compound & functional & remark & rate per path of exchange with a surface atom (25 °C) [s⁻¹] & rate per path of exchange with a surface atom (100 °C) [s⁻¹] & rate per path of exchange with a surface atom (250 °C) [s⁻¹] & rate per path of exchange with a surface atom (400 °C) [s⁻¹] \\
\hline
lone Bi ad-atom on Ag(100) & transition-state theory on PBEsol with r2SCAN+rVV10's prefactor & the same calculation in r2SCAN+rVV10 missed its lab check on barriers; the prefactor is assumed, and may be tenfold off & 0.11 & 47 & 49000 & 2.3e+06 \\
one adsorbed Ti atom on a (110)-oriented Cu substrate compressed by 1.5% along both in-plane directions & transition-state theory on r2SCAN+rVV10 & not checked against measurements; the prefactor is assumed, and may be tenfold off & 1.7e+08 & 1.2e+09 & 1.1e+10 & 3.7e+10 \\
a single Ga adatom on W(100) & transition-state theory on r2SCAN+rVV10 & this method missed its lab check on barriers; the slab's magnetism may be an artefact; the prefactor is assumed, and may be tenfold off & 6.5e-23 & 6.7e-16 & 6.7e-08 & 0.0018 \\
lone Ga ad-atom on Pt(100) & transition-state theory on r2SCAN+rVV10 & this method missed its lab check on barriers; the prefactor is assumed, and may be tenfold off & 330 & 39000 & 8.7e+06 & 1.8e+08 \\
one adsorbed Ni atom on a (111)-oriented Al substrate compressed by 3% along both in-plane directions & transition-state theory on r2SCAN+rVV10 & not checked against measurements; the prefactor is assumed, and may be tenfold off & 25000 & 1.1e+06 & 7.6e+07 & 8.1e+08 \\